With SOGGA, we obtain for a (0001) film of Pd3Cu (about 9 Å thick) an electron work function of 5.15 eV. With optPBE-vdW, we obtain for a (100) slab of In₃CuSr (I4mm) (d_slab = 4.5 Å) an electron work function of 3.77 eV. Calculations on a (101̄0) slab of PdZr₆Se₂ (P6̄2m) (d_slab = 19.3 Å) with DFT (r2SCAN) yield an electron work function of 3.63 eV. With DFT (r2SCAN), we obtain for a neutral Ag vacancy in a sheet of CoAgCl₃ (supercell of 20 atoms) (remark: not the ground state) an electron work function of 6.72 eV.